Calculated properties

Crystal & Space group & Functional & Result \\
\hline
Hg1 In4 P4 S1 & R3m, no. 160 & r²SCAN & mean electron effective mass 0.07 m_e \\
Al1 Pt2 & Pnma, no. 62 & PET-OMat-S (machine-learned potential) & volume 15 Å³/atom \\